r2SCAN predicts that tetragonal Fe4IrCoGe2 (space group P-4m2) has a total magnetic moment per atom of 1.4 μB/atom.
HSE06 gives trigonal CaAg2S2 (space group P-3m1) (20 GPa) a theoretical energy band gap of 2.2 eV.